formula	symmetry	case	functional	remark	result
In-Ga-Zn oxide (amorphous, 4:1:1 metal atomic ratio)	-	O atom (neighbours Ga at 1.85 Å (which has 5 O), In at 2.07 Å (6 O), In at 2.17 Å (6 O)), defect-free quenched configuration #4, spectral broadening 1 eV, measured ZnO peak used as the energy calibration standard	r2SCAN with half a core hole	not checked against measurements; a learned potential made the glass	maximum cross-section σ_max of the 1st of 3 O K-edge absorption peaks 1.02 Mb; O K-edge absorption cross section at the 2nd of 3 peaks 0.91 Mb; O K-edge absorption cross section at the 3rd of 3 peaks 0.39 Mb
SrAu3Al2	Pnma	r2SCAN structure, axes b < c < a	r2SCAN meta-GGA	-	Fermi velocity averaged over the Fermi surface 5.20 ×10⁵ m/s
Ti vacancy on Si-terminated C49 TiSi2(021)	-	surface reconstruction not considered	RPBE	not checked against measurements; its lowest form is Si vacancy plus Ti vacancy plus Si adatom; another, rearranged cut of this plane is lower; this ideal face wouldn't be stable in equilibrium	effective formation energy, measured from the perfectly stoichiometric bulk crystal at 300 °C 0.60 eV
zinc-blende BN	-	As-on-B substitution, charge-neutral	HSE06 (partly with r2SCAN force constants) + T-matrix and Boltzmann transport	the same calculation in r2SCAN missed its lab check; from a small supercell, whose images affect the defect strongly	defect concentration for a 10% reduction in lattice thermal conductivity at 300 K 1.9e+18 cm^-3; defect concentration for a 50% reduction in lattice thermal conductivity at 300 K 3.2e+19 cm^-3
CH2N adsorbed on Si-terminated Mo3Si(110)	-	-	rev-vdW-DF2	-	minimum adsorbate–surface C–Mo distance 2.25 Å; minimum adsorbate–surface N–Si distance 1.77 Å; minimum adsorbate–surface N–Mo distance 2.18 Å; longest intra-adsorbate C-H bond length 1.10 Å; intra-adsorbate C–N bond length 1.39 Å
Chevrel-phase YMo6Se8	-	r2SCAN-relaxed structure	GGA-PBEsol	-	Fermi velocity averaged over the Fermi surface 1.70 ×10⁵ m/s
alpha-quartz SiO2	P3221	Cu on Si's site, net spin 4 μB at charge +1 and 3 μB at charge 0	HISS	the same atoms are lower as another defect	total mass-weighted distortion ΔQ (+1/0) 4.23 amu^½ Å; ΔR_max between charge states +1 and 0 0.31 Å
aqueous [WO2Cl(OH)(H2O)2]	-	distorted octahedral, singlet	B3LYP-D4/C-PCM with no outer waters	-	internuclear distance of the W–Cl bond 2.411 Å; r(W-oxo) 1.729 Å; r(W-OH) 1.920 Å; shortest W–O_w bond distance 2.317 Å; longest W–O(H2O) bond 2.344 Å
a-WO3 with 4.1 OH/nm² (W native oxide model)	-	reaction BuPO3H2 → PC4H11O3(H)* (in which the surface's O-H bond parts, with what it took from the surface in brackets; BuPO3H2 = butylphosphonic acid), A = 1.46 nm², P = 10 Pa	transition-state theory on ωB97M-V//r2SCAN+rVV10	r2SCAN+rVV10 missed its lab check on sticking probabilities; no saddle was found; one patch of a glass that a learned potential made; the product can fall back, so it assumes a further step that takes 1 s	log10 of the site-normalised net rate (s⁻¹) at 150 °C, parallel reactions not considered 1.9; log10 of the site-normalised net rate (s⁻¹) at 250 °C, parallel reactions not considered -1.7; log10 of the site-normalised net rate (s⁻¹) at 350 °C, parallel reactions not considered -4.1; log10 of the site-normalised net rate (s⁻¹) at 450 °C, parallel reactions not considered -5.9
ZnO	-	In-on-Zn substitution, defects of charge +1 at 1×10²⁰ cm⁻³, no scattering by free electrons or holes, mean over crystal directions	r2SCAN + T-matrix and Boltzmann transport	this method missed its lab check on dopants that give free carriers; the defect's scattering is probably a little low	lattice contribution to the thermal conductivity at 200 K 55.6 W/m-K; lattice contribution to the thermal conductivity at 400 K 26.9 W/m-K; lattice contribution to the thermal conductivity at 600 K 17.2 W/m-K
Hf0.5Zr0.5O2 in the tetragonal P42/nmc structure with Y replacing 6.25% of the cations, charge-balanced by vacancies on 1.56% of the O sites	-	+1% biaxial strain relative to the polar phase's (001) plane, lowest-energy orientation for this phase, one Hf15Zr15Y2O63 SQS cell	r2SCAN meta-GGA	not checked against measurements; the tetragonal cell is distorted, and is tetragonal only on average	smallest of the three pseudocubic lattice parameters 5.092 Å; intermediate-length cell edge in the pseudocubic setting 5.117 Å; longest pseudocubic lattice parameter 5.331 Å
gas-phase dissociation ZnEt2(OH2)⁺ → ZnEt2 + H2O⁺	-	-	ωB97M-V//ωB97X-D3(BJ)	not checked against measurements	E_diss at 0 K 5.14 eV
otherwise H-covered 4H-SiC(11-20)	-	reaction SiHCl3(g) → SiHCl2* + Cl* (dissociative adsorption; SiHCl2 goes to the C atom and Cl to the Si atom) at two bonded surface atoms (bare Si and bare C), 1.07 nm² cell	rev-vdW-DF2//r2SCAN+rVV10	not checked against measurements	E_ads before reaction (negative = bound) -0.48 eV; product energy referenced to the separated reactants -2.26 eV
the aqueous reaction SiHF(SiH3)2 + H2O2 → SiHF(SiH3)(OSiH3) + H2O	-	undissociated molecules at 1 mol/L in pure water, no explicit solvent	r2SCAN-D4/SMD//B3LYP-D4	checked against only a few measurements	change in Gibbs energy on reaction at 25 °C -515.2 kJ/mol
monoclinic P21/c HfO2 doped with 6.25% Te on the cation sites	-	stress-free, Hf30Te2O64 SQS supercell, one configuration	DFT-LDA	not checked against measurements	smallest of the three pseudocubic lattice parameters 5.073 Å; intermediate-length cell edge in the pseudocubic setting 5.145 Å; longest pseudocubic lattice parameter 5.250 Å
non-crystalline In-Zn oxide of metal composition In:Zn = 5:1	-	In atom (bonded to 5 O at 2.07 to 2.23 Å), no defects, quench #1	LAK on r2SCAN geometries	such values missed their lab check, which had only other elements; a learned potential made the glass	¹¹⁵In quadrupolar coupling constant C_Q 166 MHz